Simulation summary

Calculations on VPt2SSe5 (P3m1) with rVV10 yield a lowest zone-center optical phonon frequency (negative if imaginary) of 28.00 cm^-1. With MACE-MPA-0 (machine-learned potential), we obtain for BiP3Sc4 (Pm-3m, #221) a lowest zone-center optical phonon frequency (negative if imaginary) of 61.94 cm^-1. Calculations on V2Fe (I4/mmm) with PET-OMat-S (machine-learned potential) yield a lowest zone-center optical phonon frequency (negative if imaginary) of 189.8 cm^-1. Calculations on ordered AgAl0.5Ga0.5S2 (I-42m, #121) with GGA-PBEsol yield a lowest zone-center optical phonon frequency (negative if imaginary) of 55.10 cm^-1. Calculations on ordered Sr0.75Ca0.25O (Cmmm, #65) with rigid-ion Morse (force field) yield a lowest zone-center optical phonon frequency (negative if imaginary) of 100.6 cm^-1. With r2SCAN+D3(BJ), we obtain for AgO4Re (I4_1cd, #110) a lowest zone-center optical phonon frequency (negative if imaginary) of 20.02 cm^-1, an ε_∞ (isotropic average) of 3.715, a mean long-wavelength refractive index of 1.927 and an optical birefringence (extraordinary minus ordinary) of 0.044. With SG4, we obtain for K2S3Si (C2/m, #12) a lowest zone-center optical phonon frequency (negative if imaginary) of 39.36 cm^-1. With HSE, we obtain for CoMoAs2 (P63/mmc) a lowest zone-center optical phonon frequency (negative if imaginary) of 115.9 cm^-1. Calculations on CoLaPb6 (P4/mmm, #123) with PET-OMat-S (machine-learned potential) yield a lowest zone-center optical phonon frequency (negative if imaginary) of 20.72 cm^-1. With GGA-PBEsol, we obtain for RuTa7 (I4/mmm, #139) a lowest zone-center optical phonon frequency (negative if imaginary) of 109.7 cm^-1. With PET-MAD-S 1.6 (machine-learned potential), we obtain for InNaSc2Se4 (P2/m, #10) a lowest zone-center optical phonon frequency (negative if imaginary) of 62.12 cm^-1. With PET-MAD-S 1.6 (machine-learned potential), we obtain for Ag2CaGa4Y (Amm2, #38) a lowest zone-center optical phonon frequency (negative if imaginary) of 81.57 cm^-1. With MACE-MPA-0 (machine-learned potential), we obtain for RuCo6Ag3 (P3m1) a lowest zone-center optical phonon frequency (negative if imaginary) of 26.87 cm^-1. Calculations on half-Heusler PbPtZr with GGA-PBEsol yield a lowest zone-center optical phonon frequency (negative if imaginary) of 142.8 cm^-1, an ε_∞ (isotropic average) of 19.69, a mean long-wavelength refractive index of 4.437 and an optical birefringence (extraordinary minus ordinary) of 0.000. Calculations on Ti3Mo5 (Imm2) with PET-OMAD-S (machine-learned potential) yield a lowest zone-center optical phonon frequency (negative if imaginary) of 97.17 cm^-1. Calculations on AlBi3Ga3P (Pmm2, #25) with GGA-PBEsol yield a lowest zone-center optical phonon frequency (negative if imaginary) of 27.81 cm^-1.